First-principles data

Compound; Symmetry; Case; Method; Remark; Result
F⁺ fragment ion production via e⁻ + ReF₆ → ReF₅ + F⁺ + 2e⁻ in the gas phase; -; -; PBE0-D3(BJ)//ωB97X-D3(BJ); not checked against measurements; thermochemical onset at 0 K 21.34 eV
4-layer stack of InSe in AbbA BaaB AbbA BaaB stacking; -; stacking written from the bottom layer up, anion sites capitalized; rev-vdW-DF2 with spin-orbit coupling; not checked against measurements; "layer-resolved CBM weight (layer 1, numbered bottom to top) 23 %; layer-resolved CBM weight (layer 2, numbered bottom to top) 27 %; layer-resolved CBM weight (layer 3, numbered bottom to top) 27 %; layer-resolved CBM weight (layer 4, numbered bottom to top) 23 %"
isolated neutral V–Lu diatomic system; -; lowest-energy state found, with respect to the isolated atoms; scalar-relativistic MP2; not checked against measurements; "two-body interaction energy at 0.8 Å separation 347.6 eV; two-body interaction energy at 0.9 Å separation 198.7 eV; two-body interaction energy at 1 Å separation 116.4 eV; two-body interaction energy at 1.1 Å separation 69.36 eV; two-body interaction energy at 2 Å separation -0.439 eV; two-body interaction energy at 2.2 Å separation -0.696 eV"
NH₄⁺-assisted Ge–O cleavage by aqueous HF₂⁻ in the Ge(OH)₃-OGe(OH)₃ model of GeO₂; -; 3 extra explicit H2O, [preassociated etchant] = 1 M, associative mechanism; ωB97M-V/SMD//B3LYP-D4; "this method missed its lab check; the change with temperature is unreliable"; "free energy of activation ΔG_act (80 °C, max. rise from reactants or any prior minimum) 33.4 kJ mol⁻¹; lg(k/s⁻¹) per bond from Eyring theory at 80 °C and c(preassociated etchant) = 1 mol/L 7.9"
ruthenium aluminide; Pm3̄m, cubic; substitutional Ge impurity at the Ru site, element-rich limits at μ_i = μ_i(pure element) or where a vacancy formation energy reaches zero, other compounds neglected; r2SCAN; not checked against measurements; "solution energy of Ge under Ru-rich conditions, relative to bulk Ge 0.87 eV; solution energy of Ge under Al-rich conditions, relative to bulk Ge -0.56 eV"
skutterudite rhodium triphosphide; -; geometry optimized at the r²SCAN level; r2SCAN; its Fermi surface is small, so slight doping could change this greatly; average carrier speed at the Fermi level 3.97 ×10⁵ m/s
LiCu2Ge; Fm-3m; r2SCAN structure; r2SCAN; -; ρ₀λ product (constant mean free path approximation) 9.35 ×10⁻¹⁶ Ω m²
H⁺ fragment ion production via e⁻ + GeH₃(OH) → GeH₂(OH) + H⁺ + 2e⁻ in the gas phase; -; -; ωB97M-V//ωB97X-D3(BJ); not checked against measurements; thermochemical onset at 0 K 16.93 eV